crystal	case	method	remark	quadrupole coupling C_Q of ¹¹⁵In [MHz]	field-gradient asymmetry η
amorphous 3:2:1 indium-gallium-zinc oxide	In atom (bonded to 5 O at 2.00 to 2.58 Å), melt-quench model no. 1, without defects	r2SCAN	such values missed their lab check, which had only other elements; a learned potential made the glass	-340	0.23